Simulation summary

Calculations on A15 Mo3Pt (Pm-3n, cubic) (+2% biaxial strain in the (111) plane) with WC (remark: doubtful: the average over energy may be far from the value at the Fermi level itself, and can even change the other way) yield a mean density of states in a window of roughly ±0.2 eV centred on E_F of 1.063 states/eV per atom. Calculations on FeS2Se2V (P-6m2, hexagonal) (on the lattice of FeTaS2Se2) with LDA yield a mean density of states in a window of roughly ±0.2 eV centred on E_F of 0.763 states/eV per atom, a spin polarization near E_F of -37.15 % and a maximum local spin moment of 1.555 μ_B. With LDA, we obtain for InLi3 (Fm-3m, cubic) (on the lattice of Li3Cd) a mean density of states in a window of roughly ±0.2 eV centred on E_F of 0.369 states/eV per atom, a mean carrier speed at the Fermi energy of 8.832 10⁵ m/s, an isotropic shear modulus μ (Hill approximation) of 21.78 GPa, an E_VRH of 54.51 GPa, an elastic constant C11 of 49.73 GPa and an elastic constant C12 of 29.96 GPa. With PBEsol, we obtain for HfN4Nb2V (Pmm2, orthorhombic) a mean density of states in a window of roughly ±0.2 eV centred on E_F of 0.418 states/eV per atom.